Calculated properties

pristine palladium (111) substrate, surface Pd atom (bonded to 2 H and 9 Pd; 0.1 Å above the adsorbate-free surface's top heavy atom) beside reacted AsH3 (split into As (on Pd) and 3 × H (on Pd)), surface coverage 0.95 nm⁻² / PBEsol ΔSCF on r²SCAN+rVV10 geometries (remark: its lab check passed, but had no case like this; other products may be lower) / core-level Pd 3d5/2 binding energy (from the Fermi level, calibrated to one measured line): 335.20 eV / core-level Pd 3d5/2 binding-energy shift (relative to the substrate's own line): 0.11 eV
Zn2SnO4 (P4122) with 12.5% of the Zn sites occupied by Ti (3.1×10²¹ cm⁻³), r2SCAN cell dimensions of the dopant-free crystal, periodic neutral dopants on 6-coordinate sites with O ligands, spin-orbit effects excluded / LAK on r²SCAN geometries (remark: not checked against measurements; dopant states pin the Fermi level, so the carrier count is an estimate; the valence band edge is ill-defined) / mean energy of the second-lowest majority-spin Ti d level in the conduction band (above the valence band edge): 4.06 eV / bottom of the second-lowest majority-spin Ti d level in the conduction band (above the valence band edge): 3.93 eV / top of the second-lowest majority-spin Ti d level in the conduction band (above the valence band edge): 4.13 eV / filling of the second-lowest majority-spin Ti d level in the conduction band: 15 % / share on Ti of the second-lowest majority-spin Ti d level in the conduction band: 81 %
ZnInGaO4 (R3m), Ir on In's site, ordered model, neutral, 1e20 defects/cm³, averaged over directions / r²SCAN + T-matrix and Boltzmann transport (remark: this method missed its lab check; the real, disordered material conducts heat much less well) / lattice thermal conductivity at 300 K (free paths limited by boundaries to 20 nm): 5.54 W/(m K) / lattice thermal conductivity at 300 K (free paths limited by boundaries to 100 nm): 9.83 W/(m K) / lattice thermal conductivity at 300 K (free paths limited by boundaries to 1000 nm): 16.3 W/(m K)
reaction Zr(N(CH3)2)3(Cp)* → Zr(CH3NCH2)(N(CH3)2)2(Cp)* + H* on Si-terminated ZrSi2(021) (axes c < a < b) / optB88-vdW//rev-vdW-DF2 (remark: the same calculation in rev-vdW-DF2 missed its lab check; no saddle was found on the path) / energy of the proposed path's top above the adsorbed reactant: 0.89 eV / energy of the proposed path's top relative to the gas-phase reactant: -0.61 eV